{"compound": "reaction Ni(tmeda)* → Ni(CH3N(CH2)CH2CH2N(CH3)CH3)* + H* on Ni2Al3(10-11)", "system": "tmeda: tetramethylethylenediamine", "method": "non-spin-polarized r²SCAN+rVV10//rev-vdW-DF2 in VASP", "remark": "the same calculation in rev-vdW-DF2 missed its lab check; these minima needn't be the lowest", "forward reaction barrier relative to the local minimum directly before the TS [eV]": 1.468, "transition-state energy relative to the local minimum just after it on the reaction path [eV]": 1.602}
{"compound": "bare W(110)", "system": "band of the antisymmetric deformation of CH3 bonded to N (the higher in wavenumber of 2 such; 2 modes per cell) at the reacting site after the step SiMe3(NMe2) → SiMe3* + NMe2*, 1.1 nm² cell", "method": "r²SCAN+rVV10", "remark": "such values missed their lab check in r2SCAN+rVV10; the product may have lower forms", "lowest harmonic frequency in the band [cm-1]": 1464, "harmonic wave number of the uppermost mode in the band [cm-1]": 1476}
{"compound": "CuAu-I ordered InGaAs2", "space_group": "P-4m2", "system": "Sb on Ga's site, net spin 0 μB at charge +2 and 1 μB at charge +1", "method": "HSE06 + one-dimensional multiphonon theory", "remark": "such values missed their lab check badly, and real capture can be far faster", "direct MPE electron capture cross section at 300 K (initial charge +2) [cm²]": 2.4e-13, "direct MPE electron capture cross section at 150 K (initial charge +2) [cm²]": 5.3e-13, "direct MPE electron capture cross section at 450 K (initial charge +2) [cm²]": 1.5e-13, "electron capture coefficient C_n at 300 K by direct multiphonon capture, initial charge state +2 [cm³/s]": 1.5e-05, "E_a of the electron capture cross section around 300 K, defect initially in charge state +2 [eV]": -0.03}
{"compound": "near-interface C_O in an a-Al₂O₃/a-InGaZnO₄ stack", "system": "3.5 Å into the amorphous InGaZnO4 from interface 2", "method": "DFT (r2SCAN)", "remark": "one site in one model; one charge is only metastable; the glass itself may hold the carrier; a nearby site is lower; a lower state of another sort isn't counted; includes a wider rearrangement of the stack; an unsure charge correction; the same calculation in HSE06 missed its lab check", "E_t − E_v (+6/+4), a-InGaZnO₄ [eV]": 1.65}
{"compound": "clean Au(111)", "system": "Si atom (in SiH3; bonded to 3 H, and to Au of the surface) of the adsorbed product of the step SiH4 → SiH3* + H*, coverage 0.86 per nm²", "method": "RPBE ΔSCF on r²SCAN+rVV10 geometries", "remark": "its lab check passed, but had no case like this; the real surface's full reconstruction is left out; the product may have lower forms", "E_B(Si 2p3/2) (E_F = 0, calibrated to one experimental line) [eV]": 99.31}
{"compound": "one H₂O impurity, intact or dissociated to a hydroxyl pair, in a-In-Ga-O (In:Ga = 2:1)", "system": "at a site beside a void where it rests at charge 0 as two hydroxyls, with O bonded to Ga at 2.05 Å, In at 2.15 Å, In at 2.35 Å, and O bonded to Ga at 2.10 Å, In at 2.13 Å, In at 2.23 Å", "method": "hybrid DFT (HSE06)", "remark": "a learned potential made the glass; not checked against measurements, and a related check on crystals missed; one site in one model", "relative energy of the two-OH form (intact molecule taken as zero) [eV]": -0.96}
{"compound": "gaseous GaCl(iPr-amd)", "system": "name: chloro(N,N'-diisopropylacetamidinato)gallium", "method": "ωB97M-V//ωB97X-D3(BJ)", "remark": "not checked against measurements", "ionization energy (adiabatic) [eV]": 5.86}
{"compound": "second intermediate in the aqueous cleavage of the Ti-N bond of Ti(OH)3-NHTi(OH)3 (a cluster model of the oxidised surface of a nitride of Ti) by oxalic acid", "system": "3 further explicit waters, etchant at 1 mol/L, a path on which the metal first binds the new group; at this point: with the bond whole and a new group other than water on the metal", "method": "ωB97M-V/SMD//B3LYP-D4", "WBI(Ti–N_leaving)": 0.55}
{"compound": "amorphous phase of In-Ga-Zn-O with 1:1:4 cation stoichiometry", "system": "Ga atom (bonded to 4 O; 3.80 Å from the defect) at an O vacancy holding one H (charge -1; as H on metal; the missing O was bonded to 1 In and 2 Zn; nearest metals Zn at 1.6 Å, Zn at 1.8 Å, In at 1.8 Å, In at 2.8 Å and Zn at 2.8 Å)", "method": "HSE06 on r²SCAN geometries", "remark": "such values missed their lab check; a learned potential made the glass; metals trap two of the electrons, and in HSE06 such forms are almost never as stable as charge +1", "nuclear quadrupole coupling constant C_Q of ⁷¹Ga [MHz]": 16.0}
{"compound": "V_O near the a-Al₂O₃/1L-WSe₂ interface", "system": "4.1 Å into the amorphous Al2O3 from interface 1, at a site bonded to 4 Al", "method": "HSE06+D3(BJ)", "remark": "one site in one model; one charge is only metastable; the glass itself may hold the carrier; includes a wider rearrangement of the stack; not converged with the cell's size; an unsure charge correction; a lower structure may be missing; this method missed its lab check", "E_t − E_v (+2/0), a-Al₂O₃ [eV]": 4.50, "conduction band minimum of amorphous Al₂O₃ minus the (+2/0) charge transition level [eV]": 0.94}
{"compound": "bare NiAl(110)", "system": "ordered monolayer of the carboxylic acid C12H25NO2 (R-COOH → RCOO* + ½ H2, R = 11-aminoundecyl), 3.46 molecules per nm², 2 per cell", "method": "optB88-vdW on rev-vdW-DF2 geometries", "remark": "not checked against measurements; noisy by about 0.05 eV", "substrate workfunction (WF) before SAM deposition [eV]": 4.88}
{"compound": "an extra Ir atom in amorphous La2Hf2O7", "system": "Fermi level at mid-gap", "method": "DD-PBE0 on r²SCAN geometries", "remark": "not checked against measurements; a learned potential made the glass", "most stable charge state [e]": 1}